formula, symmetry, case, functional, result, experiment
CaNbO2S, P4/mmm, at the lattice parameters of SrNbO2S, MACE-MPA-0 (machine-learned potential), shear modulus (VRH average) 37.66 GPa; VRH Young's modulus 101.8 GPa; elastic constant C11 265.9 GPa; elastic constant C12 76.78 GPa; elastic constant C13 47.11 GPa; elastic constant C33 184.5 GPa, -
cubic BaTiO3, -, biaxially strained by -2.4% in the (001) plane, GW (G0W0@PBEsol), calculated Eg 3.21 eV, "unstrained BaTiO3 (Pm-3m): band gap 3.41 eV (thermal gap from high-temperature equilibrium conductivity (above 600 C), conductivity minimum vs PO2)"
ZrWTe8, P422, biaxially strained by -1% in the (110) plane, PBEsol, length of lattice vector a 6.462 Å; unit-cell edge length c 6.813 Å; density 7.564 g/cm³; average nearest-neighbor distance 2.836 Å; shortest Zr–neighbor distance in the first coordination shell 2.935 Å; largest Zr–ligand distance in the first coordination shell 2.937 Å, -
Na2HgI4, I-4, +1% biaxial strain in the (001) plane, r2SCAN, mh* (harmonic average over directions) 0.994 m_e, -